Computed values

Formula	Case	Functional	Remark	log10 of the rate constant from the adsorbed state in s⁻¹ at 250 °C
OH-terminated amorphous HfO2 (6.7 OH nm⁻²)	reaction [C4H9S]* + HfCp2Me2 → Me* + [C4H9S]Hf(C5H5)2Me (HfCp2Me2 = bis(cyclopentadienyl)dimethylhafnium) at a full inhibitor layer of butanethiol (bound by BuSH + OH* → C4H9S* + H2O; 3.3 per nm²), less one molecule per cell,, 1.19 nm² supercell, gas pressure 10 Pa	transition-state theory on ωB97M-V//r2SCAN+rVV10	not checked against measurements; an unconfirmed saddle; one patch of a glass that a learned potential made; with estimated vibrations	0.9
bare Cu(111)	reaction [C4H7O2]* + Ru(EtCp)2 → EtCp* + [C4H7O2]Ru(EtCp)* (Ru(EtCp)2 = bis(ethylcyclopentadienyl)ruthenium) at a full inhibitor layer of butanoic acid (bound by nPrCOOH → C4H7O2* + ½ H2; 6.1 per nm²), less one molecule per cell,, 1.48 nm² cell, gas at 10 Pa	transition-state theory on optB88-vdW//r2SCAN+rVV10	not checked against measurements; a surface atom is drawn up, over an unknown barrier; from a constrained structure, not a true saddle; with estimated vibrations	-38.3